| Compound | Symmetry | System | Theory | Remark | γ_surf [J m-2] |
|---|---|---|---|---|---|
| CuTiGeSi | P4/nmm, #129 | (100)-oriented surface, 9.0 Å slab | r²SCAN+rVV10 | - | 2.2 |
| half-Heusler IrZrAs | - | (110)-oriented surface, 4.3 Å slab | r²SCAN+SOC | doubtful: it includes the strain energy of another functional's geometry | 1.8 |
| ordered Hg0.2Zn0.8S0.2Te0.8 | R3m, #160 | (11-20)-oriented surface, 4.3 Å slab | HISS+SOC | doubtful: it includes the strain energy of another functional's geometry | 0.2 |
| HPN2 | P212121 | (100) surface, 7.0 Å film | PET-OMat-S (machine-learned potential) | - | 1.9 |
| CsH | P6_3/mmc, #194 | (10-10)-oriented surface, 11.2 Å slab | PBEsol | - | 0.2 |
| IrCs3F6 | C2/m, #12 | (010)-oriented surface, 9.6 Å slab | r²SCAN+rVV10+SOC | doubtful: it includes the strain energy of another functional's geometry | 0.4 |
| Ni4Pt5 | C2/m, #12 | (001)-oriented surface, 22.7 Å slab | r2SCAN | - | 2.1 |
| ZrPdAg | P63/mmc | (11-20) surface, 4.7 Å film | PBEsol | - | 1.5 |
| Ca5Mg | P4/mmm | (110) surface, 5.6 Å film | LDA | - | 0.5 |
| Cu4Ag | I4/mmm, #139 | (110)-oriented surface, 5.6 Å slab | GAM | doubtful: it includes the strain energy of another functional's geometry | 1.1 |
| RhCaP | I4_1md, #109 | (110)-oriented surface, 10.2 Å slab | PET-MAD-S 1.6 (machine-learned potential) | - | 1.2 |
| SnNi | P6_3/mmc, #194 | (11-20)-oriented surface, 13.7 Å slab | r²SCAN-L | doubtful: it includes the strain energy of another functional's geometry | 1.2 |
| Ni4Rh | I4/m, #87 | (110)-oriented surface, 4.0 Å slab | SevenNet-0 (machine-learned potential) | - | 2.3 |
| Sc2MgO | R3m, #160 | (11-20)-oriented surface, 8.0 Å slab | MACE-MPA-0 (machine-learned potential) | - | 1.1 |
| AlFe2Ti3 | P4/mmm, #123 | (101)-oriented surface, 8.3 Å slab | MS0 | doubtful: it includes the strain energy of another functional's geometry | 2.5 |
| Sn2Ni4Sr | I4/mcm, #140 | (101)-oriented surface, 13.7 Å slab | PBEsol | - | 1.3 |
| MoRuAl | I4mm | (110) surface, 8.3 Å film | LDA | doubtful: it includes the strain energy of another functional's geometry | 2.7 |
| WUC2 | Pnma, #62 | (010)-oriented surface, 8.0 Å slab | PET-OMat-S (machine-learned potential) | - | 2.5 |
| Al2GaCu8 | P-1, #2 | (100)-oriented surface, 10.6 Å slab | r2SCAN | - | 1.8 |
| Zn5Pd | Cmmm, #65 | (010)-oriented surface, 11.5 Å slab | AM05 | doubtful: it includes the strain energy of another functional's geometry | 1.8 |
| MoTiN | I4_1md, #109 | (110)-oriented surface, 7.4 Å slab | r2SCAN | - | 2.9 |
| ScSbTe | I4/mmm, #139 | (100)-oriented surface, 10.3 Å slab | SCAN+rVV10 | doubtful: it includes the strain energy of another functional's geometry | 0.9 |
| GaReSi | P4/nmm, #129 | (110)-oriented surface, 6.7 Å slab | r²SCAN+rVV10 | doubtful: it includes the strain energy of another functional's geometry | 2.4 |
| Pd3PtMg2 | Cmmm, #65 | (010)-oriented surface, 12.1 Å slab | HSE06 | doubtful: it includes the strain energy of another functional's geometry | 1.3 |
| Ag2AsS3 | Imm2, #44 | (010)-oriented surface, 17.1 Å slab | PET-OMAD-S (machine-learned potential) | - | 0.2 |
| NiPdFe2 | I4/mmm, #139 | (100)-oriented surface, 9.0 Å slab | HSE06 | doubtful: it includes the strain energy of another functional's geometry | 1.9 |
| AlBiO3 | Pnma, #62 | (100)-oriented surface, 10.8 Å slab | BEEF-vdW | doubtful: it includes the strain energy of another functional's geometry | 1.0 |
| BiCs2F6 | Fm-3m, #225 | (111)-oriented surface, 16.1 Å slab | PBEsol | - | 0.0 |
| WTa8 | I4/mmm, #139 | (100)-oriented surface, 4.9 Å slab | r2SCAN | - | 2.7 |
| Pb2RuSrO6 | P2_1/c, #14 | (001)-oriented surface, 16.6 Å slab | vdW-DF-cx | doubtful: it includes the strain energy of another functional's geometry | 0.9 |
| ZnAgYLa | P4mm, #99 | (110)-oriented surface, 10.2 Å slab | HISS+SOC | doubtful: it includes the strain energy of another functional's geometry | 1.0 |
| Ni4CoSi10 | I4/m, #87 | (101)-oriented surface, 9.1 Å slab | SevenNet-l3i5 (machine-learned potential) | - | 1.2 |